Within GGA-PBEsol, Zr8Pb2C7 (R-3m) is found to have a volume per atom of 14.9 Å3/atom.
Within HSE, Zn3Ga4Ge3N10 (P1) is found to have a volume per atom of 11.4 Å3/atom.